{"formula": "Al7 Ni1 Pt2 Ru4", "sg": "P4mm", "case": "at 2 GPa", "xc": "r2SCAN meta-GGA", "volume per atom [Å³ per atom]": 13.2}
{"formula": "fluorite-type ScH2", "xc": "DFT (PBEsol)", "density of states within about 0.2 eV of the Fermi energy [states/eV per atom]": 0.233, "average Fermi velocity [10⁵ m/s]": 5.661, "intraband plasma frequency ωp (isotropic average) [eV]": 4.785, "direction-averaged ρλ [10⁻¹⁶ Ω m²]": 12.40}
{"formula": "simple cubic Bi", "xc": "DFT-LDA", "remark": "doubtful", "average Fermi velocity [10⁵ m/s]": 17.20}
{"formula": "orthorhombic SnSe", "sg": "Pnma", "case": "+2.4% shear strain between [001] and [100]", "xc": "r2SCAN+rVV10", "lowest optical-branch frequency at the BZ center (negative for an imaginary mode) [1/cm]": 32.77}
{"formula": "Ge5 Si1", "sg": "P3m1", "case": "+1.5% biaxial strain in the (11-20) plane", "xc": "MACE-MPA-0 (machine-learned potential)", "volume per atom [Å³ per atom]": 23.3}
{"formula": "S1 Te1 W1", "sg": "P-6m2", "case": "+1.2% uniaxial strain along [11-20]", "xc": "optB88-vdW", "remark": "doubtful: it includes the strain energy of another functional's geometry", "E(ε) − E(0) [meV/atom]": -4.967}
{"formula": "Ag1 Al1 O1 Se1", "sg": "R3m", "xc": "SevenNet-0 (machine-learned potential)", "c44 [GPa]": 4.67, "Poisson's ratio (Hill)": 0.360}
{"formula": "InAlO3", "sg": "R3m", "xc": "r2SCAN meta-GGA", "formation energy from the elements [eV/atom]": -2.58}
{"formula": "Nb2W2S7Se", "sg": "P3m1", "case": "-1.5% uniaxial strain along [1-100]", "xc": "PBE+D3(BJ)", "mean ε_trans [%]": 0.297}
{"formula": "Ba2 Nb1 O6 Zr1", "sg": "P4/mmm", "xc": "SevenNet-l3i5 (machine-learned potential)", "lowest optical-branch frequency at the BZ center (negative for an imaginary mode) [1/cm]": 72.49}
{"formula": "Mo4Se3", "sg": "R-3m", "xc": "DFT-LDA", "formation energy from the elements [eV/atom]": 0.09}
{"formula": "C1 Sn9", "sg": "I-4", "xc": "DFT (PBEsol)", "volume per atom [Å³ per atom]": 29.9}